Calculated properties

A Br substitutional on O (Br_O) (site 1 of 4) in Y2TaNbO8 [C2, No. 5] (site fraction 1/16) was studied in r2SCAN, where its lattice parameter a equals 7.291 Å, its cell parameter along the b axis equals 11.25 Å, its lattice constant c equals 5.261 Å, its mean dopant–nearest-neighbour distance equals 2.564 Å and its per-atom volume change ΔV/V_0 equals 8.028 %.
Within PBE, Ga substituting for Pt (next to 2 Ge, 2 Ni, 2 Pt and 4 Si) in PtNiGeSi [Pm] (1 in 8) is found to have a lattice parameter a of 5.374 Å, a cell parameter along the b axis of 3.633 Å, a lattice constant c of 6.037 Å, an avg. dopant–NN distance (10 neighbors) of 2.710 Å and a per-atom volume change ΔV/V_0 of 0.984 %.
Ba3Ti2O7 [Fmm2, No. 42] was studied in r2SCAN, where its lattice parameter a equals 5.688 Å, its cell parameter along the b axis equals 21.28 Å and its lattice constant c equals 5.698 Å.
YInSc2Al2N6 [C2, No. 5] was studied in PBE, where its lattice parameter a equals 5.551 Å, its cell parameter along the b axis equals 9.535 Å, its lattice constant c equals 5.548 Å, its volumetric mass density equals 5.232 g cm⁻³, its mean nearest-neighbor separation equals 2.141 Å and its avg. distance from Al to its 6 NNs equals 2.176 Å.
A Sb substitutional on Sn (Sb_Sn) (site 3 of 3) in Sn3GeO8 [Pmmm, No. 47] (site fraction 1/6) was studied in PBEsol, where its lattice parameter a equals 3.160 Å, its cell parameter along the b axis equals 6.677 Å, its lattice constant c equals 6.695 Å, its avg. dopant–NN distance (6 neighbors) equals 2.040 Å and its per-atom volume change ΔV/V_0 equals 1.826 %.
FeCu3 [P4/mmm] was studied in PBE, where its lattice parameter a equals 2.540 Å, its lattice constant c equals 7.372 Å, its volumetric mass density equals 8.608 g cm⁻³, its mean nearest-neighbor separation equals 2.540 Å and its minimum interatomic distance equals 2.540 Å.
Sb substituting for Ta in Ta2O2F3 [C2/c] (1 in 8) was studied in PBE, where its lattice parameter a equals 13.13 Å, its cell parameter along the b axis equals 5.137 Å, its lattice constant c equals 5.929 Å, its avg. dopant–NN distance (6 neighbors) equals 2.460 Å and its per-atom volume change ΔV/V_0 equals 1.825 %.
Within PBE, Pt substituting for Co in Fe7Co [Im-3m] (1 in 4) is found to have a lattice parameter a of 5.729 Å, an avg. dopant–NN distance (8 neighbors) of 2.548 Å and a per-atom volume change ΔV/V_0 of 2.184 %.